Simulation summary

compound & symmetry & case & functional & result \\
\hline
hexagonal BaFe2Al9 (0001) surface & P6/mmm, #191 & terminated by BaFe2Al3 over 6 Al and, on the other side, terminated by 6 Al over BaFe2Al3 & DFT (r2SCAN) & mean surface energy γ 1.41 J/m2; tensile surface stress averaged over both faces and all in-plane directions 0.6 N/m \\
hexagonal SrAlSi (10-10) surface & P-6m2, #187 & terminated by a half-occupied layer of Sr over Al and, on the other side, terminated by a half-occupied layer of Sr over Si & DFT (r2SCAN) & mean surface energy γ 1.02 J/m2; tensile surface stress averaged over both faces and all in-plane directions 0.5 N/m \\
orthorhombic Co3B (tricobalt boride) & Pnma, #62 & (010) face, terminated by Co over Co and, on the other side, terminated by CoB over Co & DFT (r2SCAN) & mean surface energy γ 2.85 J/m2; tensile surface stress averaged over both faces and all in-plane directions 1.8 N/m \\
orthorhombic Ca2PdPtSn4 (100) surface & Amm2, #38 & terminated by a half-occupied layer of Sn over Sn and CaPt and, on the other side, terminated by a half-occupied layer of Sn over CaPd & DFT (r2SCAN) & mean surface energy γ 0.79 J/m2; tensile surface stress averaged over both faces and all in-plane directions 1.4 N/m \\
hexagonal EuZnSi (0001) surface & P6_3/mmc, #194 & terminated by ZnSi over Eu and, on the other side, terminated by Eu over ZnSi & DFT (r2SCAN) & mean surface energy γ 1.21 J/m2; tensile surface stress averaged over both faces and all in-plane directions -0.1 N/m \\
cubic MgPd2Cu (111) surface & Fm-3m, #225 & terminated by Pd over Cu and, on the other side, terminated by Mg over Pd & DFT (r2SCAN) & mean surface energy γ 1.73 J/m2; tensile surface stress averaged over both faces and all in-plane directions 1.5 N/m \\
antiperovskite Sc3AlC (111) surface & Pm-3m, #221 & terminated by C over Sc3Al and, on the other side, terminated by Sc3Al over C & DFT (r2SCAN) & mean surface energy γ 2.27 J/m2; tensile surface stress averaged over both faces and all in-plane directions 0.0 N/m \\
hexagonal Y10IrAl3 (10-11) surface & P6_3/mmc, #194 & terminated by Y over Y and 2 Al and, on the other side, terminated by Y over 2 Al & DFT (r2SCAN) & mean surface energy γ 1.21 J/m2; tensile surface stress averaged over both faces and all in-plane directions 1.3 N/m \\
tetragonal In3Sn (100) surface & P4/mmm, #123 & terminated by 2 In over InSn and, on the other side, terminated by InSn over 2 In & DFT (r2SCAN) & mean surface energy γ 0.37 J/m2; tensile surface stress averaged over both faces and all in-plane directions 1.1 N/m \\
monoclinic ScAl7N8 (001) surface & Cm, #8 & terminated by ScAlN2 over Al2N2 and, on the other side, terminated by Al2N over N & DFT (r2SCAN) & mean surface energy γ 2.02 J/m2; occupied surface-state energy relative to the VBM 0.77 eV; depth of empty surface states below the conduction band minimum 1.57 eV; tensile surface stress averaged over both faces and all in-plane directions -0.4 N/m \\
antiperovskite La3InO (100) surface & Pm-3m, #221 & terminated by LaIn over La2O and, on the other side, terminated by La2O over LaIn & r2SCAN+rVV10 & mean surface energy γ 1.07 J/m2; tensile surface stress averaged over both faces and all in-plane directions 1.3 N/m \\
CaPt5 & P6/mmm & (10-11) surface, ending in Pt over Pt and CaPt2 and, on the other side, ending in Pt over CaPt2 & DFT (r2SCAN) & mean surface energy γ 1.80 J/m2; tensile surface stress averaged over both faces and all in-plane directions 1.7 N/m \\